Relaxed structures from a DFT study of the etch step (*NH)2(*O)Si(OH) + H2O(g) → (*NH)(*O)Si(OH)2 + *NH2 (H2O breaking the Si-N back bond, with a neighbouring group of the surface as the proton's relay) on amorphous Si2N2O with 1.7 NH2, 3.4 OH and 3.4 NH per nm²

They can include metastable forms, forms that only their symmetry keeps from distorting, and reference structures, such as a clean host or a free molecule. Many lattices were held, and may come from another functional. Learned potentials proposed many of the starting structures, and made any amorphous part.

A slab (26 H, 38 N, 19 O and 35 Si atoms), relaxed in r2SCAN+rVV10 with the first 43 atoms held:
118
Lattice="10.922 0 0 0.0679 10.7905 0 0 0 25" pbc="T T F"
H 0.708 9.594 6
H 10.115 7.177 6.79
N 0.896 10.101 6.853
H 7.609 5.787 6.981
H 4.85 7.588 7.139
H 3.106 3.447 7.18
H 0.412 4.178 7.151
H 6.426 8.573 7.28
H 3.903 5.499 7.486
H 7.761 3.693 7.649
O 9.733 1.228 7.785
H 4.053 0.94 7.923
N 7.094 8.241 7.956
Si 10.594 10.637 7.956
N 2.712 3.195 8.079
Si 4.576 6.609 8.206
Si 7.427 6.565 8.23
Si 10.137 7.73 8.165
N 9.49 9.339 8.226
N 7.232 0.273 8.261
Si 1.631 9.395 8.302
H 3.095 9.39 8.338
N 7.762 3.069 8.437
Si 1.142 3.917 8.402
H 6.286 0.528 8.525
Si 8.35 1.501 8.583
N 0.922 7.84 8.628
Si 3.59 1.934 8.909
Si 7.85 9.495 8.861
N 6.018 6.035 9.082
N 8.939 6.819 9.06
N 0.775 10.541 9.269
N 3.588 7.161 9.469
O 0.424 2.97 9.571
N 1.164 5.246 9.554
Si 1.85 6.815 9.665
O 4.874 2.335 9.835
O 2.588 1.441 10.069
Si 8.107 3.356 10.133
N 8.503 1.684 10.305
N 9.365 4.446 10.44
Si 9.002 6.091 10.548
Si 0.161 4.258 10.594
Si 1.46 0.437 10.602
N 7.642 9.66 10.602
Si 6.162 5.466 10.727
N 6.682 3.831 10.96
Si 3.835 7.167 11.182
Si 7.751 0.545 11.251
Si 5.532 2.593 11.314
O 10.334 6.576 11.329
N 2.103 7.245 11.348
O 2.457 10.032 11.258
N 7.521 6.321 11.379
O 4.795 5.884 11.496
N 0.411 1.03 11.859
N 6.258 1.125 11.97
N 0.138 9.091 12.042
O 4.409 8.363 12.118
Si 1.81 8.778 12.052
O 4.556 3.41 12.319
N 0.432 3.988 12.336
Si 7.964 9.206 12.298
N 8.793 10.725 12.518
Si 10.432 7.642 12.574
Si 10.46 10.595 12.656
Si 0.856 2.364 12.859
Si 8.003 6.422 13.017
N 8.83 7.92 12.975
N 2.475 2.151 13.264
Si 5.942 0.168 13.439
N 6.644 9.32 13.389
Si 3.608 3.383 13.633
Si 10.739 5.08 13.636
Si 4.013 8.954 13.641
N 8.986 5.156 13.714
N 0.368 6.731 13.733
N 2.332 8.674 13.691
N 4.342 10.648 13.731
O 0.061 2.105 14.3
O 2.926 4.671 14.284
N 6.883 6.45 14.284
O 10.725 10.436 14.261
Si 3.271 1.083 14.369
O 6.645 0.972 14.692
Si 6.456 8.103 14.689
N 4.397 2.373 14.821
O 6.793 3.689 14.767
Si 1.478 7.623 14.753
Si 7.697 5.03 14.942
N 4.791 8.183 14.942
Si 0.38 0.763 15.225
H 0.346 3.486 15.24
N 0.448 4.511 15.216
Si 6.039 2.348 15.324
H 4.269 7.381 15.309
N 2.066 0.588 15.478
N 2.493 6.654 15.723
H 8.218 8.903 15.769
H 10.739 4.854 15.95
Si 2.172 4.962 15.928
O 0.655 8.537 15.868
O 7.349 8.551 15.994
H 3.594 3.228 16.137
H 2.362 10.638 16.134
N 8.256 5.109 16.536
H 9.602 0.868 16.651
O 10.564 0.893 16.66
O 3.049 3.809 16.706
H 2.453 7.052 16.658
H 0.431 8.028 16.656
N 6.321 2.275 17.011
H 8.4 5.997 16.994
H 8.004 4.374 17.182
H 6.271 1.353 17.426
O 1.313 5.311 17.418
H 5.802 2.923 17.592
H 1.464 4.629 18.077

A slab (26 H, 38 N, 19 O and 35 Si atoms), relaxed in r2SCAN+rVV10 with the first 43 atoms held:
118
Lattice="10.922 0 0 0.0679 10.7905 0 0 0 25" pbc="T T F"
H 0.708 9.594 6
H 10.115 7.177 6.79
N 0.896 10.101 6.853
H 7.609 5.787 6.981
H 4.85 7.588 7.139
H 3.106 3.447 7.18
H 0.412 4.178 7.151
H 6.426 8.573 7.28
H 3.903 5.499 7.486
H 7.761 3.693 7.649
O 9.733 1.228 7.785
H 4.053 0.94 7.923
N 7.094 8.241 7.956
Si 10.594 10.637 7.956
N 2.712 3.195 8.079
Si 4.576 6.609 8.206
Si 7.427 6.565 8.23
Si 10.137 7.73 8.165
N 9.49 9.339 8.226
N 7.232 0.273 8.261
Si 1.631 9.395 8.302
H 3.095 9.39 8.338
N 7.762 3.069 8.437
Si 1.142 3.917 8.402
H 6.286 0.528 8.525
Si 8.35 1.501 8.583
N 0.922 7.84 8.628
Si 3.59 1.934 8.909
Si 7.85 9.495 8.861
N 6.018 6.035 9.082
N 8.939 6.819 9.06
N 0.775 10.541 9.269
N 3.588 7.161 9.469
O 0.424 2.97 9.571
N 1.164 5.246 9.554
Si 1.85 6.815 9.665
O 4.874 2.335 9.835
O 2.588 1.441 10.069
Si 8.107 3.356 10.133
N 8.503 1.684 10.305
N 9.365 4.446 10.44
Si 9.002 6.091 10.548
Si 0.161 4.258 10.594
Si 1.461 0.437 10.602
N 7.643 9.66 10.602
Si 6.162 5.465 10.727
N 6.682 3.83 10.959
Si 3.835 7.166 11.182
Si 7.751 0.545 11.251
Si 5.532 2.593 11.313
O 10.334 6.575 11.329
N 2.102 7.245 11.348
O 2.457 10.031 11.257
N 7.52 6.32 11.378
O 4.794 5.883 11.495
N 0.412 1.03 11.859
N 6.258 1.126 11.971
N 0.137 9.091 12.042
O 4.409 8.362 12.118
Si 1.81 8.778 12.052
O 4.557 3.41 12.319
N 0.432 3.989 12.336
Si 7.964 9.206 12.298
N 8.793 10.725 12.518
Si 10.432 7.642 12.574
Si 10.46 10.595 12.656
Si 0.856 2.364 12.858
Si 8.002 6.421 13.017
N 8.829 7.919 12.973
N 2.475 2.153 13.267
Si 5.941 0.167 13.44
N 6.644 9.32 13.39
Si 3.609 3.384 13.633
Si 10.74 5.082 13.636
Si 4.013 8.953 13.64
N 8.987 5.156 13.713
N 0.366 6.733 13.736
N 2.332 8.674 13.691
N 4.342 10.648 13.731
O 0.062 2.105 14.299
O 2.93 4.674 14.283
N 6.881 6.447 14.283
O 10.726 10.436 14.26
Si 3.271 1.082 14.369
O 6.643 0.968 14.695
Si 6.456 8.101 14.689
N 4.399 2.372 14.821
O 6.797 3.687 14.778
Si 1.477 7.626 14.754
Si 7.701 5.031 14.943
N 4.79 8.181 14.94
Si 0.38 0.764 15.225
H 0.35 3.486 15.238
N 0.452 4.511 15.214
Si 6.04 2.345 15.328
H 4.266 7.381 15.309
N 2.065 0.584 15.476
N 2.49 6.655 15.725
H 8.175 9 15.762
Si 2.172 4.962 15.927
O 0.66 8.546 15.868
H 10.744 4.852 15.951
O 7.357 8.543 15.989
H 3.59 3.225 16.134
H 2.359 10.625 16.124
N 8.27 5.112 16.533
H 9.604 0.908 16.653
O 10.566 0.896 16.661
O 3.044 3.805 16.703
H 2.448 7.052 16.661
H 0.423 8.041 16.654
N 6.32 2.267 17.015
H 8.446 6.003 16.974
H 8.002 4.396 17.194
H 6.238 1.348 17.431
O 1.313 5.31 17.417
H 5.819 2.931 17.594
H 1.456 4.623 18.072

A slab (26 H, 38 N, 19 O and 35 Si atoms), relaxed in r2SCAN+rVV10 with the first 43 atoms held:
118
Lattice="10.922 0 0 0.0679 10.7905 0 0 0 25" pbc="T T F"
H 0.708 9.594 6
H 10.115 7.177 6.79
N 0.896 10.101 6.853
H 7.609 5.787 6.981
H 4.85 7.588 7.139
H 3.106 3.447 7.18
H 0.412 4.178 7.151
H 6.426 8.573 7.28
H 3.903 5.499 7.486
H 7.761 3.693 7.649
O 9.733 1.228 7.785
H 4.053 0.94 7.923
N 7.094 8.241 7.956
Si 10.594 10.637 7.956
N 2.712 3.195 8.079
Si 4.576 6.609 8.206
Si 7.427 6.565 8.23
Si 10.137 7.73 8.165
N 9.49 9.339 8.226
N 7.232 0.273 8.261
Si 1.631 9.395 8.302
H 3.095 9.39 8.338
N 7.762 3.069 8.437
Si 1.142 3.917 8.402
H 6.286 0.528 8.525
Si 8.35 1.501 8.583
N 0.922 7.84 8.628
Si 3.59 1.934 8.909
Si 7.85 9.495 8.861
N 6.018 6.035 9.082
N 8.939 6.819 9.06
N 0.775 10.541 9.269
N 3.588 7.161 9.469
O 0.424 2.97 9.571
N 1.164 5.246 9.554
Si 1.85 6.815 9.665
O 4.874 2.335 9.835
O 2.588 1.441 10.069
Si 8.107 3.356 10.133
N 8.503 1.684 10.305
N 9.365 4.446 10.44
Si 9.002 6.091 10.548
Si 0.161 4.258 10.594
Si 1.466 0.427 10.612
N 7.661 9.666 10.61
Si 6.157 5.462 10.717
N 6.689 3.831 10.951
Si 3.833 7.162 11.189
Si 7.779 0.543 11.263
Si 5.573 2.568 11.284
O 10.329 6.611 11.302
O 2.444 10.007 11.274
N 7.502 6.333 11.357
N 2.102 7.236 11.351
O 4.789 5.872 11.491
N 0.455 1.021 11.904
N 6.28 1.119 11.971
Si 1.802 8.752 12.081
N 0.136 9.083 12.117
O 4.406 8.345 12.154
O 4.583 3.359 12.268
N 0.403 4.006 12.336
Si 7.967 9.216 12.308
N 8.813 10.727 12.539
Si 10.409 7.616 12.59
Si 10.479 10.6 12.706
Si 0.843 2.414 12.87
Si 7.951 6.428 12.999
N 8.802 7.913 12.976
N 2.458 2.274 13.343
Si 5.909 0.185 13.436
N 6.628 9.345 13.388
Si 3.709 3.389 13.6
N 8.918 5.157 13.644
Si 10.668 5.035 13.718
N 0.334 6.695 13.739
N 2.33 8.614 13.726
Si 3.989 8.982 13.653
N 4.289 10.696 13.697
O 3.336 4.878 14.105
O 10.928 2.134 14.267
N 6.839 6.468 14.297
O 10.723 10.457 14.34
Si 3.261 1.147 14.396
O 6.588 0.955 14.725
O 6.857 3.672 14.735
Si 6.481 8.145 14.694
Si 1.407 7.582 14.779
N 4.41 2.416 14.851
Si 7.726 5.04 14.934
N 4.82 8.309 14.978
Si 0.359 0.872 15.239
Si 6.063 2.38 15.347
N 0.177 4.526 15.271
N 2.046 0.652 15.499
H 5.419 5.83 15.472
H 10.844 9.036 15.523
H 0.384 3.596 15.572
H 4.303 7.729 15.626
Si 3.321 5.246 15.71
N 2.363 6.643 15.847
H 0.591 5.217 15.878
O 0.565 8.423 15.908
O 7.455 8.48 15.968
H 2.312 10.657 16.113
O 4.861 5.478 16.186
H 7.508 9.413 16.199
N 8.123 5.26 16.563
O 10.556 0.999 16.681
H 9.601 1.121 16.68
H 3.216 3.303 16.734
O 2.699 4.117 16.706
H 8.348 6.214 16.825
H 2.184 6.932 16.804
N 6.418 2.369 17.009
H 8.804 4.626 16.96
H 6.452 3.274 17.465
H 6.031 1.668 17.623

A slab (26 H, 38 N, 19 O and 35 Si atoms), relaxed in r2SCAN+rVV10 with the first 43 atoms held:
118
Lattice="10.922 0 0 0.0679 10.7905 0 0 0 25" pbc="T T F"
H 0.708 9.594 6
H 10.115 7.177 6.79
N 0.896 10.101 6.853
H 7.609 5.787 6.981
H 4.85 7.588 7.139
H 3.106 3.447 7.18
H 0.412 4.178 7.151
H 6.426 8.573 7.28
H 3.903 5.499 7.486
H 7.761 3.693 7.649
O 9.733 1.228 7.785
H 4.053 0.94 7.923
N 7.094 8.241 7.956
Si 10.594 10.637 7.956
N 2.712 3.195 8.079
Si 4.576 6.609 8.206
Si 7.427 6.565 8.23
Si 10.137 7.73 8.165
N 9.49 9.339 8.226
N 7.232 0.273 8.261
Si 1.631 9.395 8.302
H 3.095 9.39 8.338
N 7.762 3.069 8.437
Si 1.142 3.917 8.402
H 6.286 0.528 8.525
Si 8.35 1.501 8.583
N 0.922 7.84 8.628
Si 3.59 1.934 8.909
Si 7.85 9.495 8.861
N 6.018 6.035 9.082
N 8.939 6.819 9.06
N 0.775 10.541 9.269
N 3.588 7.161 9.469
O 0.424 2.97 9.571
N 1.164 5.246 9.554
Si 1.85 6.815 9.665
O 4.874 2.335 9.835
O 2.588 1.441 10.069
Si 8.107 3.356 10.133
N 8.503 1.684 10.305
N 9.365 4.446 10.44
Si 9.002 6.091 10.548
Si 0.161 4.258 10.594
Si 1.457 0.44 10.607
N 7.658 9.66 10.61
Si 6.167 5.469 10.734
N 6.688 3.829 10.953
Si 3.833 7.172 11.185
Si 7.77 0.538 11.259
Si 5.568 2.57 11.287
O 10.339 6.615 11.283
N 2.102 7.255 11.345
O 2.451 10.034 11.267
N 7.526 6.309 11.405
O 4.797 5.889 11.5
N 0.431 1.039 11.886
N 6.269 1.113 11.972
O 4.393 8.373 12.129
Si 1.807 8.78 12.063
N 0.138 9.11 12.089
O 4.586 3.366 12.283
N 0.426 4.022 12.315
Si 7.964 9.203 12.313
N 8.798 10.725 12.54
Si 10.43 7.635 12.554
Si 10.466 10.616 12.687
Si 0.831 2.423 12.859
N 8.833 7.916 12.978
Si 8.02 6.409 13.053
N 2.448 2.226 13.318
Si 5.913 0.168 13.437
N 6.624 9.324 13.391
Si 3.68 3.368 13.593
Si 3.988 8.967 13.648
Si 10.749 5.062 13.716
N 0.374 6.73 13.697
N 2.316 8.669 13.71
N 4.302 10.674 13.74
N 8.993 5.144 13.755
O 3.191 4.816 14.106
O 10.886 2.159 14.245
N 6.917 6.465 14.345
O 10.713 10.489 14.327
Si 3.243 1.122 14.399
O 6.59 0.954 14.723
O 6.777 3.69 14.743
Si 6.445 8.101 14.692
Si 1.396 7.65 14.761
N 4.378 2.404 14.857
N 4.776 8.194 14.936
Si 7.716 5.012 14.997
N 0.634 4.551 15.137
Si 0.334 0.915 15.23
Si 6.032 2.369 15.338
H 4.25 7.444 15.384
H 10.911 9.192 15.397
N 2.015 0.681 15.507
Si 2.259 4.995 15.469
H 0.279 3.756 15.644
N 2.358 6.666 15.781
O 0.523 8.511 15.851
O 7.35 8.612 15.975
H 7.349 9.572 16.064
H 2.275 10.758 16.204
H 3.365 3.368 16.457
N 8.145 5.032 16.612
O 10.53 1.032 16.67
H 9.57 1.094 16.687
O 2.838 4.139 16.721
H 2.245 6.916 16.758
N 6.364 2.313 17.012
H 8.731 5.774 17.011
H 10.203 7.726 17.023
H 8.173 4.169 17.133
H 8.685 7.874 17.078
H 6.082 1.496 17.536
O 9.423 7.416 17.513
H 6.173 3.144 17.557

A slab (26 H, 38 N, 19 O and 35 Si atoms), relaxed in r2SCAN+rVV10 with the first 43 atoms held:
118
Lattice="10.922 0 0 0.0679 10.7905 0 0 0 25" pbc="T T F"
H 0.708 9.594 6
H 10.115 7.177 6.79
N 0.896 10.101 6.853
H 7.609 5.787 6.981
H 4.85 7.588 7.139
H 3.106 3.447 7.18
H 0.412 4.178 7.151
H 6.426 8.573 7.28
H 3.903 5.499 7.486
H 7.761 3.693 7.649
O 9.733 1.228 7.785
H 4.053 0.94 7.923
N 7.094 8.241 7.956
Si 10.594 10.637 7.956
N 2.712 3.195 8.079
Si 4.576 6.609 8.206
Si 7.427 6.565 8.23
Si 10.137 7.73 8.165
N 9.49 9.339 8.226
N 7.232 0.273 8.261
Si 1.631 9.395 8.302
H 3.095 9.39 8.338
N 7.762 3.069 8.437
Si 1.142 3.917 8.402
H 6.286 0.528 8.525
Si 8.35 1.501 8.583
N 0.922 7.84 8.628
Si 3.59 1.934 8.909
Si 7.85 9.495 8.861
N 6.018 6.035 9.082
N 8.939 6.819 9.06
N 0.775 10.541 9.269
N 3.588 7.161 9.469
O 0.424 2.97 9.571
N 1.164 5.246 9.554
Si 1.85 6.815 9.665
O 4.874 2.335 9.835
O 2.588 1.441 10.069
Si 8.107 3.356 10.133
N 8.503 1.684 10.305
N 9.365 4.446 10.44
Si 9.002 6.091 10.548
Si 0.161 4.258 10.594
Si 1.457 0.44 10.607
N 7.654 9.659 10.609
Si 6.165 5.467 10.731
N 6.688 3.828 10.954
Si 3.833 7.17 11.186
Si 7.768 0.538 11.256
Si 5.568 2.568 11.287
O 10.338 6.61 11.289
N 2.102 7.253 11.347
O 2.451 10.034 11.267
N 7.525 6.308 11.396
O 4.795 5.885 11.497
N 0.427 1.038 11.885
N 6.268 1.112 11.971
O 4.393 8.366 12.136
Si 1.808 8.779 12.063
N 0.138 9.107 12.085
O 4.583 3.363 12.279
N 0.418 4.022 12.324
Si 7.958 9.206 12.314
N 8.796 10.725 12.537
Si 10.424 7.637 12.555
Si 10.463 10.612 12.682
Si 0.827 2.419 12.86
Si 8.008 6.412 13.044
N 8.826 7.916 12.973
N 2.444 2.226 13.317
Si 5.914 0.171 13.439
N 6.622 9.329 13.396
Si 3.676 3.367 13.587
Si 10.736 5.072 13.719
N 0.366 6.738 13.706
N 2.317 8.674 13.711
Si 3.992 8.97 13.653
N 4.301 10.678 13.735
N 8.982 5.156 13.769
O 3.178 4.816 14.089
O 10.898 2.159 14.259
N 6.876 6.458 14.302
O 10.71 10.484 14.318
Si 3.24 1.121 14.397
O 6.588 0.965 14.718
O 6.756 3.695 14.732
Si 6.451 8.1 14.701
Si 1.394 7.665 14.762
N 4.368 2.408 14.857
Si 7.672 5.032 14.988
N 4.78 8.216 14.953
Si 0.335 0.895 15.231
N 0.61 4.575 15.167
Si 6.023 2.373 15.335
H 4.258 7.47 15.41
H 10.84 9.147 15.444
N 2.016 0.669 15.505
H 0.347 3.674 15.539
Si 2.263 5.004 15.459
N 2.352 6.672 15.778
O 0.518 8.509 15.867
O 7.405 8.502 15.969
H 7.442 9.443 16.161
H 2.283 10.741 16.194
H 3.377 3.371 16.427
N 8.034 5.077 16.622
O 10.525 1.009 16.668
H 9.567 1.099 16.674
O 2.837 4.132 16.699
H 10.777 5.747 16.786
H 2.214 6.899 16.759
N 6.354 2.318 17.01
H 8.69 5.754 17.014
H 8.072 4.2 17.123
H 10.644 7.236 17.073
H 6.102 1.483 17.521
O 10.476 6.366 17.472
H 6.126 3.133 17.565

A slab (26 H, 38 N, 19 O and 35 Si atoms), relaxed in r2SCAN+rVV10 with the first 43 atoms held:
118
Lattice="10.922 0 0 0.0679 10.7905 0 0 0 25" pbc="T T F"
H 0.708 9.594 6
H 10.115 7.177 6.79
N 0.896 10.101 6.853
H 7.609 5.787 6.981
H 4.85 7.588 7.139
H 3.106 3.447 7.18
H 0.412 4.178 7.151
H 6.426 8.573 7.28
H 3.903 5.499 7.486
H 7.761 3.693 7.649
O 9.733 1.228 7.785
H 4.053 0.94 7.923
N 7.094 8.241 7.956
Si 10.594 10.637 7.956
N 2.712 3.195 8.079
Si 4.576 6.609 8.206
Si 7.427 6.565 8.23
Si 10.137 7.73 8.165
N 9.49 9.339 8.226
N 7.232 0.273 8.261
Si 1.631 9.395 8.302
H 3.095 9.39 8.338
N 7.762 3.069 8.437
Si 1.142 3.917 8.402
H 6.286 0.528 8.525
Si 8.35 1.501 8.583
N 0.922 7.84 8.628
Si 3.59 1.934 8.909
Si 7.85 9.495 8.861
N 6.018 6.035 9.082
N 8.939 6.819 9.06
N 0.775 10.541 9.269
N 3.588 7.161 9.469
O 0.424 2.97 9.571
N 1.164 5.246 9.554
Si 1.85 6.815 9.665
O 4.874 2.335 9.835
O 2.588 1.441 10.069
Si 8.107 3.356 10.133
N 8.503 1.684 10.305
N 9.365 4.446 10.44
Si 9.002 6.091 10.548
Si 0.161 4.258 10.594
Si 1.466 0.427 10.614
N 7.658 9.668 10.61
Si 6.157 5.461 10.715
N 6.691 3.832 10.951
Si 3.834 7.159 11.189
Si 7.777 0.545 11.263
Si 5.571 2.571 11.285
N 7.504 6.337 11.343
O 10.33 6.599 11.313
O 2.443 10.005 11.271
N 2.1 7.232 11.351
O 4.788 5.869 11.486
N 0.453 1.014 11.913
N 6.283 1.127 11.977
O 4.409 8.342 12.148
Si 1.805 8.749 12.08
N 0.139 9.077 12.13
O 4.577 3.372 12.256
Si 7.965 9.22 12.312
N 0.377 4.003 12.353
N 8.812 10.73 12.538
Si 10.414 7.609 12.599
Si 10.473 10.593 12.716
Si 0.836 2.408 12.878
Si 7.935 6.447 12.984
N 8.808 7.917 12.971
N 2.454 2.289 13.325
Si 5.915 0.186 13.441
N 6.629 9.346 13.393
Si 3.71 3.401 13.594
Si 10.618 5.033 13.702
N 8.876 5.178 13.675
N 0.338 6.668 13.747
N 2.333 8.602 13.72
Si 3.994 8.977 13.651
N 4.293 10.69 13.68
O 3.385 4.885 14.141
N 6.779 6.474 14.218
O 0.017 2.126 14.284
Si 3.258 1.144 14.363
O 10.691 10.45 14.358
O 6.599 0.96 14.734
Si 6.449 8.12 14.682
N 4.403 2.396 14.807
O 6.854 3.645 14.769
Si 1.44 7.55 14.777
Si 7.613 5.078 14.916
N 4.8 8.316 14.994
Si 0.371 0.851 15.237
Si 6.011 2.369 15.33
N 0.065 4.477 15.311
N 2.056 0.59 15.446
H 4.288 7.633 15.543
H 10.863 9.001 15.512
H 10.422 3.677 15.571
Si 3.239 5.145 15.77
N 2.44 6.65 15.838
H 10.71 5.236 15.934
O 0.587 8.393 15.903
O 7.46 8.429 15.94
H 2.315 10.504 15.925
H 1.498 3.99 16.113
H 7.621 9.363 16.109
O 2.412 3.965 16.514
O 4.69 5.272 16.502
N 8.11 5.277 16.529
O 10.517 0.961 16.662
H 8.269 6.24 16.809
H 2.22 6.928 16.79
H 5.043 4.451 16.887
N 6.058 2.507 17.046
H 7.545 4.813 17.229
H 0.151 1.172 17.416
H 5.356 1.976 17.548
H 6.952 2.384 17.505

A slab (26 H, 38 N, 19 O and 35 Si atoms), relaxed in r2SCAN+rVV10 with the first 43 atoms held:
118
Lattice="10.922 0 0 0.0679 10.7905 0 0 0 25" pbc="T T F"
H 0.708 9.594 6
H 10.115 7.177 6.79
N 0.896 10.101 6.853
H 7.609 5.787 6.981
H 4.85 7.588 7.139
H 3.106 3.447 7.18
H 0.412 4.178 7.151
H 6.426 8.573 7.28
H 3.903 5.499 7.486
H 7.761 3.693 7.649
O 9.733 1.228 7.785
H 4.053 0.94 7.923
N 7.094 8.241 7.956
Si 10.594 10.637 7.956
N 2.712 3.195 8.079
Si 4.576 6.609 8.206
Si 7.427 6.565 8.23
Si 10.137 7.73 8.165
N 9.49 9.339 8.226
N 7.232 0.273 8.261
Si 1.631 9.395 8.302
H 3.095 9.39 8.338
N 7.762 3.069 8.437
Si 1.142 3.917 8.402
H 6.286 0.528 8.525
Si 8.35 1.501 8.583
N 0.922 7.84 8.628
Si 3.59 1.934 8.909
Si 7.85 9.495 8.861
N 6.018 6.035 9.082
N 8.939 6.819 9.06
N 0.775 10.541 9.269
N 3.588 7.161 9.469
O 0.424 2.97 9.571
N 1.164 5.246 9.554
Si 1.85 6.815 9.665
O 4.874 2.335 9.835
O 2.588 1.441 10.069
Si 8.107 3.356 10.133
N 8.503 1.684 10.305
N 9.365 4.446 10.44
Si 9.002 6.091 10.548
Si 0.161 4.258 10.594
Si 1.466 0.427 10.612
N 7.658 9.67 10.613
Si 6.157 5.461 10.716
N 6.689 3.83 10.952
Si 3.835 7.157 11.189
Si 7.778 0.545 11.265
Si 5.573 2.567 11.286
N 7.502 6.34 11.342
O 10.332 6.604 11.304
O 2.446 10.007 11.274
N 2.103 7.232 11.351
O 4.786 5.864 11.487
N 0.453 1.019 11.907
N 6.282 1.122 11.982
Si 1.803 8.75 12.076
N 0.138 9.08 12.106
O 4.409 8.34 12.153
O 4.579 3.348 12.273
N 0.385 4.007 12.345
Si 7.963 9.221 12.316
N 8.812 10.732 12.542
Si 10.414 7.614 12.588
Si 10.478 10.593 12.701
Si 0.828 2.416 12.874
Si 7.948 6.444 12.98
N 8.809 7.92 12.966
N 2.444 2.285 13.343
Si 5.911 0.185 13.448
N 6.629 9.347 13.405
Si 3.707 3.388 13.604
N 8.886 5.158 13.64
Si 10.628 5.038 13.726
N 0.331 6.687 13.744
N 2.328 8.604 13.721
Si 3.986 8.977 13.65
N 4.285 10.693 13.687
O 3.403 4.879 14.146
N 6.804 6.477 14.229
O 10.922 2.122 14.278
O 10.722 10.437 14.335
Si 3.244 1.135 14.376
O 6.786 3.676 14.642
O 6.568 0.969 14.75
Si 6.446 8.111 14.689
Si 1.424 7.56 14.776
N 4.375 2.397 14.859
Si 7.629 5.057 14.883
N 4.796 8.318 14.99
Si 0.356 0.848 15.235
Si 6.022 2.408 15.322
N 0.077 4.54 15.311
N 2.042 0.636 15.49
H 10.859 8.995 15.549
H 0.287 3.596 15.57
H 4.296 7.66 15.575
H 0.649 5.18 15.843
Si 3.33 5.204 15.758
N 2.394 6.617 15.848
O 0.604 8.403 15.922
O 7.412 8.409 15.983
H 2.311 10.622 16.077
H 7.373 9.314 16.309
O 4.816 5.475 16.386
N 8.106 5.166 16.521
H 3.029 3.159 16.557
O 2.611 4.026 16.635
H 9.101 4.958 16.612
O 10.56 0.949 16.684
H 9.598 0.954 16.68
H 2.23 6.945 16.796
H 5.197 4.727 16.874
H 7.938 6.084 16.923
N 6.233 2.641 16.996
H 7.002 3.233 17.294
H 5.949 1.978 17.7

A slab (26 H, 38 N, 19 O and 35 Si atoms), relaxed in r2SCAN+rVV10 with the first 43 atoms held:
118
Lattice="10.922 0 0 0.0679 10.7905 0 0 0 25" pbc="T T F"
H 0.708 9.594 6
H 10.115 7.177 6.79
N 0.896 10.101 6.853
H 7.609 5.787 6.981
H 4.85 7.588 7.139
H 3.106 3.447 7.18
H 0.412 4.178 7.151
H 6.426 8.573 7.28
H 3.903 5.499 7.486
H 7.761 3.693 7.649
O 9.733 1.228 7.785
H 4.053 0.94 7.923
N 7.094 8.241 7.956
Si 10.594 10.637 7.956
N 2.712 3.195 8.079
Si 4.576 6.609 8.206
Si 7.427 6.565 8.23
Si 10.137 7.73 8.165
N 9.49 9.339 8.226
N 7.232 0.273 8.261
Si 1.631 9.395 8.302
H 3.095 9.39 8.338
N 7.762 3.069 8.437
Si 1.142 3.917 8.402
H 6.286 0.528 8.525
Si 8.35 1.501 8.583
N 0.922 7.84 8.628
Si 3.59 1.934 8.909
Si 7.85 9.495 8.861
N 6.018 6.035 9.082
N 8.939 6.819 9.06
N 0.775 10.541 9.269
N 3.588 7.161 9.469
O 0.424 2.97 9.571
N 1.164 5.246 9.554
Si 1.85 6.815 9.665
O 4.874 2.335 9.835
O 2.588 1.441 10.069
Si 8.107 3.356 10.133
N 8.503 1.684 10.305
N 9.365 4.446 10.44
Si 9.002 6.091 10.548
Si 0.161 4.258 10.594
Si 1.466 0.427 10.612
N 7.658 9.67 10.613
Si 6.157 5.461 10.716
N 6.689 3.83 10.951
Si 3.835 7.157 11.189
Si 7.778 0.544 11.265
Si 5.573 2.567 11.285
N 7.502 6.34 11.342
O 10.332 6.604 11.304
O 2.446 10.007 11.274
N 2.103 7.232 11.351
O 4.786 5.864 11.486
N 0.453 1.019 11.907
N 6.283 1.122 11.982
Si 1.803 8.75 12.076
N 0.138 9.08 12.106
O 4.409 8.34 12.152
O 4.579 3.347 12.274
N 0.385 4.007 12.346
Si 7.963 9.221 12.316
N 8.812 10.732 12.542
Si 10.414 7.615 12.588
Si 10.478 10.593 12.701
Si 0.827 2.416 12.874
Si 7.948 6.444 12.981
N 8.809 7.92 12.967
N 2.444 2.285 13.343
Si 5.91 0.185 13.447
N 6.63 9.348 13.405
Si 3.707 3.388 13.604
N 8.886 5.158 13.641
Si 10.628 5.038 13.726
N 0.331 6.687 13.744
N 2.328 8.604 13.721
Si 3.987 8.977 13.65
N 4.284 10.693 13.686
O 3.404 4.879 14.147
N 6.804 6.477 14.229
O 10.922 2.123 14.279
O 10.722 10.437 14.334
Si 3.244 1.134 14.377
O 6.784 3.677 14.642
O 6.568 0.97 14.748
Si 6.447 8.112 14.689
Si 1.423 7.56 14.776
N 4.375 2.397 14.86
Si 7.628 5.057 14.883
N 4.796 8.318 14.99
Si 0.355 0.848 15.235
Si 6.021 2.408 15.322
N 0.078 4.541 15.312
N 2.042 0.636 15.49
H 0.293 3.598 15.571
H 4.297 7.66 15.575
H 10.857 8.993 15.551
H 0.648 5.184 15.843
Si 3.33 5.204 15.758
N 2.394 6.617 15.848
O 0.604 8.402 15.923
O 7.414 8.411 15.982
H 2.31 10.621 16.077
H 7.382 9.319 16.3
O 4.816 5.476 16.387
N 8.108 5.164 16.521
H 3.031 3.159 16.556
O 2.612 4.026 16.635
H 9.104 4.962 16.609
H 9.598 0.97 16.679
O 10.559 0.95 16.684
H 2.23 6.946 16.796
H 5.196 4.728 16.876
H 7.934 6.078 16.927
N 6.234 2.639 16.996
H 7.002 3.232 17.294
H 5.952 1.975 17.699
